Computed values

| Compound | Space group | Theory | Average volume per atom [Å3/atom] |
|---|---|---|---|
| LiNaH6Si4O12 | Cc, no. 9 | GGA-PBEsol | 10.5 |
| Al6CoFe5 | Cmmm, no. 65 | r2SCAN meta-GGA | 11.9 |
| BiNi2SbAsP | P2_1, no. 4 | GGA-PBEsol | 17.6 |
| AlGaScP3 | C222, no. 21 | HSE06 hybrid DFT | 22.3 |